Simulation summary

With r2SCAN, we obtain for Ba3Si4 in Immm a wavelength at the reflectance minimum of 640 nm and a minimum reflectance of the dip of 31 %.
Calculations on BaNi4Si12 in Im-3 with r2SCAN yield a wavelength at the reflectance minimum of 710 nm and a minimum reflectance of the dip of 56 %.
Calculations on Li3AmP2 in P-3m1 with r2SCAN yield a wavelength at the reflectance minimum of 520 nm and a minimum reflectance of the dip of 22 %.
Calculations on Y2MgHf in P4/mmm with r2SCAN yield a wavelength at the reflectance minimum of 690 nm and a minimum reflectance of the dip of 54 %.
Calculations on Ru3PtAl4 in R-3m with r2SCAN yield a wavelength at the reflectance minimum of 690 nm and a minimum reflectance of the dip of 31 %.
Calculations on Ba2MgAl3Sn4 in P-4m2 with r2SCAN yield a wavelength at the reflectance minimum of 710 nm and a minimum reflectance of the dip of 50 %.
With r2SCAN, we obtain for VCrFeGe in F-43m a wavelength at the reflectance minimum of 460 nm and a minimum reflectance of the dip of 58 %.
Calculations on Zr6Rh16Si7 in Fm-3m with r2SCAN yield a wavelength at the reflectance minimum of 580 nm and a minimum reflectance of the dip of 55 %.
Calculations on Y4RhIn in F-43m with r2SCAN yield a wavelength at the reflectance minimum of 660 nm and a minimum reflectance of the dip of 44 %.
Calculations on SrMgZnSn2 in I-4m2 with r2SCAN yield a wavelength at the reflectance minimum of 400 nm and a minimum reflectance of the dip of 53 %.
Calculations on Hf2Ga2Al3 in C2/m with r2SCAN yield a wavelength at the reflectance minimum of 590 nm and a minimum reflectance of the dip of 50 %.
With r2SCAN, we obtain for Sc5Cu4Au in P4/mmm a wavelength at the reflectance minimum of 470 nm and a minimum reflectance of the dip of 26 %.